reduced-density amorphous InGaZnO4 (ρ = 5.24 g cm⁻³), O atom (neighbours Zn at 1.86 Å (which has 4 O), Zn at 1.91 Å (4 O), In at 2.11 Å (5 O)), defect-free quenched configuration #3, spectral broadening 1 eV, measured ZnO peak used as the energy calibration standard by LAK with a full core hole on r2SCAN geometries (remark: such values missed their lab check; a learned potential made the glass) => O K-edge onset energy (σ = 0.25 Mb) 531.47 eV, O K-edge XAS centroid (528–548 eV) 538.45 eV, O K-edge XANES peak energy (peak 1 of 3) 533.7 eV, O K-edge absorption peak energy (2nd of 3 peaks) 536.4 eV, oxygen K-edge NEXAFS peak position (3rd peak out of 3) 547.5 eV
interstitially dissolved F at the (101) twin boundary in NiSi of MnP type, one segregated atom for every 1.01 nm² of boundary by RPBE (remark: not checked against measurements) => segregation energy of the most favorable segregation site, with respect to an interstitial site in bulk NiSi (negative for binding) -1.81 eV
F + I system (two neutral atoms in free space), pair potential normalized to the Coulomb repulsion of the bare nuclei, lowest electronic state obtained by scalar-relativistic r2SCAN (remark: not checked against measurements) => screening function φ(0.5 Å) 0.0681, screening function φ(0.6 Å) 0.0465, screening function φ(0.7 Å) 0.0330, screening function φ(0.8 Å) 0.0237, screening function φ(0.9 Å) 0.0164, screening function φ(1 Å) 0.0109
β-Si3N4(0001) with 6.0 NH2 and 6.0 NH per nm², reaction N-H* + Si(nPr)Cl3 → N-Si(nPr)Cl2* + HCl (first ligand exchange), 1.50 nm² cell by rev-vdW-DF2//r2SCAN+rVV10 (remark: r2SCAN+rVV10 missed its lab check on barriers) => activation energy from the adsorbed state 0.53 eV, saddle-point energy relative to the separated reactants 0.05 eV
RuHF4* on Ru(0001) by rev-vdW-DF2 (remark: this method missed its lab check) => reaction energy of formation from solid ruthenium, gaseous HF and gaseous H2 -0.26 eV
bare monoclinic ZrO2(-111), C atom (bonded to O and 2 C, and to O of the surface) of intact adsorbed acetylacetone (enol), coverage 0.75 per nm² by r2SCAN+rVV10 (remark: at best metastable, as a reacted form is lower) => C–O bond length 1.47 Å, minimum bond distance r_min(C–C) 1.50 Å, longest C–C bond length 1.51 Å, C–O bond length to the surface 1.41 Å, Δz above the uppermost heavy atom of the adsorbate-free surface 1.4 Å
an extra Cu atom in amorphous HfSiO4, charge +1, mean over cells' lowest sites by r²SCAN (remark: a learned potential made the glass) => Bader charge on the Cu atom 0.74 e, total magnetization 0 μB
gaseous WF5 by PBE0-D3(BJ) => dipole moment μ 0.72 D, HOMO level -6.92 eV, theoretical E_LUMO − E_HOMO 3.11 eV, ZPVE 27.9 kJ/mol, standard molar entropy S°_m(298 K) 373 J/(mol K)